{"formula": "RuAl", "sg": "Pm-3m", "case": "free-standing 0.63 nm thick (110) film, 3 atomic layers, with 7.9 N atoms/nm² adsorbed in an ordered layer on the top face, 300 K, current along [1-10]", "xc": "RPBE on rescaled r²SCAN geometries", "remark": "not checked against measurements", "ballistic electrical conductance per unit transverse length [G₀/nm]": 3.37, "ballistic conductance normalised to cross-sectional area [×10¹⁵ S/m²]": 0.407, "conductance per unit cross section relative to bulk in the ballistic limit": 0.307, "fraction of bulk conductivity at the same constant scattering time": 0.142, "ballistic conductance ratio G/G_clean (same crystallographic direction)": 0.465}
{"formula": "NbAs", "sg": "I41md", "case": "free-standing 2.36 nm thick (001) film, 16 atomic layers, unlike faces with the top one Nb-terminated, 300 K, current along the more conductive in-plane <100> axis", "xc": "PBEsol on rescaled r²SCAN geometries", "remark": "not checked against measurements", "ballistic-limit G/W (chemical potential shift Δμ = -0.2 eV) [G₀/nm]": 11.5, "ballistic-limit G/W (chemical potential shift Δμ = -0.1 eV) [G₀/nm]": 10.0, "ballistic-limit G/W (chemical potential shift Δμ = +0.1 eV) [G₀/nm]": 6.47, "ballistic-limit G/W (chemical potential shift Δμ = +0.2 eV) [G₀/nm]": 6.05}
{"formula": "molybdenum", "sg": "Im-3m, cubic", "case": "free-standing (100) nanofilm (thickness 3.94 nm), 25 ML, T = 300 K, I ∥ [011]", "xc": "RPBE on rescaled r²SCAN geometries", "remark": "not checked against measurements", "ballistic electrical conductance per unit transverse length [G₀/nm]": 40.1, "ballistic conductance normalised to cross-sectional area [×10¹⁵ S/m²]": 0.783, "conductance per unit cross section relative to bulk in the ballistic limit": 0.670, "fraction of bulk conductivity at the same constant scattering time": 0.435}
{"formula": "aluminum", "sg": "Fm-3m, cubic", "case": "free-standing (110) nanofilm (thickness 2.96 nm), 21 ML, T = 300 K, I ∥ [001]", "xc": "RPBE on rescaled r²SCAN geometries", "remark": "not checked against measurements", "ballistic-limit G/W (chemical potential shift Δμ = -0.2 eV) [G₀/nm]": 46.6, "ballistic-limit G/W (chemical potential shift Δμ = -0.1 eV) [G₀/nm]": 48.4, "ballistic-limit G/W (chemical potential shift Δμ = +0.1 eV) [G₀/nm]": 46.6, "ballistic-limit G/W (chemical potential shift Δμ = +0.2 eV) [G₀/nm]": 46.6}
{"formula": "ZrN", "sg": "Fm-3m", "case": "free-standing 0.92 nm thick (100) film, 4 atomic layers, 300 K, current along [001]", "xc": "RPBE on rescaled r²SCAN geometries", "remark": "not checked against measurements", "ballistic-limit G/W (chemical potential shift Δμ = -0.2 eV) [G₀/nm]": 9.78, "ballistic-limit G/W (chemical potential shift Δμ = -0.1 eV) [G₀/nm]": 10.7, "ballistic-limit G/W (chemical potential shift Δμ = +0.1 eV) [G₀/nm]": 11.8, "ballistic-limit G/W (chemical potential shift Δμ = +0.2 eV) [G₀/nm]": 12.7}
{"formula": "tantalum arsenide", "sg": "I4_1md, tetragonal", "case": "free-standing (112) nanofilm (thickness 0.45 nm), 4 atomic layers thick, inequivalent surfaces, Ta termination on top, current in the [1-10] direction at 300 K", "xc": "PBEsol + non-self-consistent spin-orbit coupling on rescaled r²SCAN geometries", "remark": "not checked against measurements; very sensitive to the Fermi level", "ballistic electrical conductance per unit transverse length [G₀/nm]": 0.259, "ballistic conductance normalised to cross-sectional area [×10¹⁵ S/m²]": 0.0449, "conductance per unit cross section relative to bulk in the ballistic limit": 1.26, "fraction of bulk conductivity at the same constant scattering time": 0.708}
{"formula": "NiAl", "sg": "Pm-3m", "case": "free-standing 0.4 nm thick (110) film, 2 atomic layers, 300 K, current along [001]", "xc": "RPBE on rescaled r²SCAN geometries", "remark": "not checked against measurements", "ballistic electrical conductance per unit transverse length [G₀/nm]": 6.57, "ballistic conductance normalised to cross-sectional area [×10¹⁵ S/m²]": 1.23, "conductance per unit cross section relative to bulk in the ballistic limit": 1.28, "fraction of bulk conductivity at the same constant scattering time": 0.819}
{"formula": "niobium metal", "sg": "Im-3m, cubic", "case": "free-standing (100) nanofilm (thickness 1.16 nm), 7 ML, T = 300 K, I ∥ [001]", "xc": "r²SCAN", "remark": "not checked against measurements", "ballistic-limit G/W (chemical potential shift Δμ = -0.2 eV) [G₀/nm]": 18.8, "ballistic-limit G/W (chemical potential shift Δμ = -0.1 eV) [G₀/nm]": 19.2, "ballistic-limit G/W (chemical potential shift Δμ = +0.1 eV) [G₀/nm]": 14.8, "ballistic-limit G/W (chemical potential shift Δμ = +0.2 eV) [G₀/nm]": 14.0}
{"formula": "rhodium aluminide", "sg": "Pm-3m, cubic", "case": "free-standing (111) nanofilm (thickness 1.12 nm), conduction along [1-21] at 300 K, 13 layers of atoms, each face ending in aluminum", "xc": "PBEsol on rescaled r²SCAN geometries", "remark": "not checked against measurements", "ballistic electrical conductance per unit transverse length [G₀/nm]": 8.43, "ballistic conductance normalised to cross-sectional area [×10¹⁵ S/m²]": 0.586, "conductance per unit cross section relative to bulk in the ballistic limit": 1.34, "fraction of bulk conductivity at the same constant scattering time": 0.933}
{"formula": "NiSi2", "sg": "Fm-3m", "case": "free-standing 1.14 nm thick (110) film, 6 atomic layers, 300 K, current along [1-10]", "xc": "r²SCAN", "remark": "not checked against measurements", "ballistic electrical conductance per unit transverse length [G₀/nm]": 4.81, "ballistic conductance normalised to cross-sectional area [×10¹⁵ S/m²]": 0.327, "conductance per unit cross section relative to bulk in the ballistic limit": 0.592, "fraction of bulk conductivity at the same constant scattering time": 0.570}
{"formula": "MoP", "sg": "P-6m2", "case": "free-standing 3.02 nm thick (0001) film, 19 atomic layers, both faces Mo-terminated, 300 K, current along [1-100]", "xc": "PBEsol on rescaled r²SCAN geometries", "remark": "not checked against measurements", "ballistic-limit G/W (chemical potential shift Δμ = -0.2 eV) [G₀/nm]": 23.5, "ballistic-limit G/W (chemical potential shift Δμ = -0.1 eV) [G₀/nm]": 24.6, "ballistic-limit G/W (chemical potential shift Δμ = +0.1 eV) [G₀/nm]": 21.9, "ballistic-limit G/W (chemical potential shift Δμ = +0.2 eV) [G₀/nm]": 21.0}
{"formula": "tantalum mononitride", "sg": "P-6m2, hexagonal", "case": "free-standing (10-10) nanofilm (thickness 0.76 nm), 6 atomic layers thick, inequivalent surfaces, Ta termination on top, current in the [1-210] direction at 300 K", "xc": "PBEsol + non-self-consistent spin-orbit coupling on rescaled r²SCAN geometries", "remark": "not checked against measurements", "ballistic-limit G/W (chemical potential shift Δμ = -0.2 eV) [G₀/nm]": 6.32, "ballistic-limit G/W (chemical potential shift Δμ = -0.1 eV) [G₀/nm]": 6.13, "ballistic-limit G/W (chemical potential shift Δμ = +0.1 eV) [G₀/nm]": 6.38, "ballistic-limit G/W (chemical potential shift Δμ = +0.2 eV) [G₀/nm]": 6.79}